Simulation summary

formula  symmetry  system  functional  surface energy σ [J/m²]
Ga3AlN4  R3m  (11-20) surface, 7.9 Å thick  r2SCAN+D4  2.4